First-principles data

crystal & system & method & remark & E_TS(covered) − E_TS(clean), both relative to the gas phase [eV] \\
\hline
splitting of adsorbed H2 into 2 hydrogen adatoms on the (211) surface of iridium precovered with 2.2 ethylcyclopentadienyl ligands per square nanometer & cell cross-section 1.82 nm^2 & rev-vdW-DF2 & this method missed its lab check on clean surfaces' barriers; the saddle is mainly another motion than the bond's breaking; the clean surface's cell may differ in width; the clean surface's value is doubtful & -0.04 \\
the reaction H2O2* → OOH* + H* on Mo(110) precovered with 10.7 O per nm² & 1.12 nm² cell & RPBE//rev-vdW-DF2 & the layer has a lower arrangement that the search missed; only an estimate, as no saddle converged; the clean surface's value is doubtful & 1.19 \\
N(CH3)3 release from AlH3(N(CH3)3)* on Rh(111) precovered with 11.9 Al per nm², leaving AlH3* and N(CH3)3* & cell cross-section 1.01 nm^2 & rev-vdW-DF2 & this method missed its lab check on clean surfaces' barriers; the barrier may be too high, as the path starts above the reactants' lowest state; the saddle has no imaginary mode on a rigid slab; the surface itself rearranges; the layer rearranges into a higher form than its reference, and a lower one may exist; the search may have missed a lower arrangement of the layer; the clean surface was searched harder than the layer; the saddle is mainly another motion than the bond's breaking; further bonds break past the saddle & 1.33 \\
the reaction N2O* → N2* + O* on Ru(0001) precovered with 3.1 Me-amd per nm² & 1.59 nm² cell, Me-amd: N,N'-dimethylacetamidinate & rev-vdW-DF2 & this method missed its lab check on clean surfaces' barriers; the saddle has no imaginary mode on a rigid slab; the saddle is mainly another motion than the bond's breaking; the clean surface's cell may differ in width & 0.20 \\